Computed values

GeSi2Sn5 [I-4, #82], temperature: 300 / Boltzmann equation in the hybrid HSE06 / orientationally averaged κph at T = 300 K from the BTE with HSE06 force constants: 26.64 W m⁻¹ K⁻¹ / smallest eigenvalue of κ_lat (HSE06, phonon BTE, T = 300 K): 25.00 W m⁻¹ K⁻¹ / anisotropy factor κ_lat(max)/κ_lat(min) at T = 300 K from the BTE with the HSE06 hybrid functional: 1.10 / average frequency-normalised phonon broadening at 300 K at the HSE06 level: 0.4 % / proportion of lattice thermal conductivity due to interband phonon tunnelling at 300 K (Boltzmann transport, HSE06): 0.20 %